Calculated properties

Q: What does r2SCAN give for Mg8NiIr2 intermetallic in C2/m?
A: The energy width ΔE of the hyperbolic window is 0.00 eV and the average interband dielectric loss factor ε″ over the 800–2500 nm band is 37.

Q: What does r2SCAN give for Sr2Ir3Sn intermetallic in R-3m?
A: The energy width ΔE of the hyperbolic window is 0.00 eV and the average interband dielectric loss factor ε″ over the 800–2500 nm band is 51.